Computed values

* amorphous In-Ga-Zn oxide (In:Ga:Zn = 10:1:1), Zn atom (neighbours O at 1.87, 1.91, 1.96 and 2.12 Å; nearest metal In at 3.01 Å; 2.76 Å from the defect) at interstitial H (charge +1; as a hydroxyl; nearest metals In at 2.5 Å, In at 2.6 Å, Zn at 2.8 Å, In at 3.1 Å and Ga at 3.3 Å): HSE06 ΔSCF on r2SCAN geometries (remark: not checked against measurements; a learned potential made the glass; without the cell's charged background, about 0.2 eV higher per unit of positive charge) ΔBE(Zn 2p) relative to the Zn mean in the defect-free film 0.38 eV
* Sc substituting for one Al atom at a depth of 2.5 Å in Al/Sc-terminated Al₃Sc(111): r2SCAN+rVV10 on rescaled rev-vdW-DF2 geometries (remark: the same calculation in rev-vdW-DF2 missed its lab check on pure metals) Sc_Al defect formation energy with chemical potentials from solid Sc and solid Al 0.71 eV, segregation energy E_seg with respect to the same type of site at a depth of 4.9 Å (negative if this site is favoured) -0.12 eV